Calculated properties

compound  system  theory  remark  segregation energy relative to a substitutional site in bulk Ru (negative = favorable segregation) [eV]
Ta at the symmetric [1-210] tilt grain boundary with (20-21) boundary plane in hcp Ru  segregation site: most open Ru, boundary area per solute atom = 0.72 nm²  DFT (r2SCAN)  this method missed its lab check  -0.54